formula, symmetry, system, method, result
beta-indium(II) selenide, -, at p = 1 GPa, HSE06+D3, volume change -4.322 %
In3Al2AsSb4, C2, -, r²SCAN, lattice parameter a 14.02 angstrom; cell parameter along the b axis 6.305 angstrom; c lattice constant 9.949 angstrom; mass per unit volume 5.105 g/cm^3; avg. NN distance rNN 2.634 angstrom; lattice angle β of the conventional cell 134.7 degrees